Computed values

* C₁₀H₁₀Cl₄MnN₂ (space group #15), (110) facet, top layer HCl, then Mn, from the bulk band edges: r2SCAN+rVV10 ionization potential 6.06 eV
* C24H20BNa (space group I-42m), (110) surface, ending in H over C, from the bulk band edges: r2SCAN+rVV10 ionization potential 5.50 eV
* SrSn(PO4)2 (space group C2/c), (20-1) surface, ending in half a plane of Sr over O, from the bulk band edges: r2SCAN meta-GGA ionization potential 7.29 eV
* CaP (space group P-62m), (10-10) surface, ending in Ca over 2 P, Ca and Ca2P2, from the bulk band edges: HSE06 hybrid DFT ionization potential 3.37 eV
* monoclinic Cu₂SiS₃ (space group #9), (201) facet, top layer S, then Si (out of SiS), S (out of CuS) and Cu, from the bulk band edges: HSE06 hybrid DFT ionization potential 5.79 eV
* VSbO4 (space group I41md), (100) surface, ending in O over VSbO2, from the bulk band edges: r2SCAN meta-GGA ionization potential 5.36 eV
* ZnFeIrO₆ (space group #163), (0001) facet, top layer a half layer of Zn, then 3 O, from the bulk band edges: r2SCAN meta-GGA ionization potential 6.39 eV
* DyAlO3 (space group Pnma), (100) surface, ending in 2 O over Dy, from the bulk band edges: r2SCAN meta-GGA (remark: 4f levels left out) ionization potential 7.11 eV
* CuAlTeSe (space group #9), (111̄) facet, top layer Cu, then Se, from the bulk band edges: r2SCAN meta-GGA ionization potential 5.06 eV
* Y₂OS₂ (space group #14), (100) facet, top layer S, then Y, from the bulk band edges: HSE06 hybrid DFT ionization potential 5.66 eV
* SrPdO3 (space group C2221), (110) surface, ending in Sr over O, from the bulk band edges: r2SCAN meta-GGA ionization potential 5.01 eV
* Pb(AsF6)F (space group P-1), (-131) surface, ending in half a plane of F over half a plane of As2F10, 2 F, Pb, Pb, half a plane of F and As2F10, from the bulk band edges: r2SCAN+rVV10 ionization potential 9.41 eV